Calculated properties

With HSE06, we obtain for InNi2TiZrSb [Fdd2] an average distance between Zr and its 4 nearest neighbours of 2.627 Å.